Computed values

Task: estimate the DFT (r2SCAN) result for TaW2Ni2C3 (space group I4/mmm).
Answer: volume 11 Å³ per atom

Task: estimate the DFT (r2SCAN) result for intermetallic LiYCo2 (space group Pmma).
Answer: volume 18 Å³ per atom

Q: What does DFT (r2SCAN) give for the copper gold oxide Cu5Au4O11 (space group C2)?
A: The volume is 13 Å³ per atom.

Q: What does DFT (r2SCAN) give for intermetallic Zr6CoPd2 (space group I4/mcm)?
A: The volume is 20 Å³ per atom.

Task: estimate the DFT (r2SCAN) result for intermetallic YAu8 (space group P-31m).
Answer: volume 19 Å³ per atom

Task: estimate the DFT-PBE result for AgMnF4 (space group P21/c).
Answer: volume 15 Å³ per atom

Q: What does DFT-PBE give for Gd2RbAsS2 (space group P63/mmc)?
A: The volume is 28 Å³ per atom.

Q: What does r2SCAN+rVV10 give for the lead cadmium selenide PbCdSe2 (space group P3m1)?
A: The volume is 29 Å³ per atom.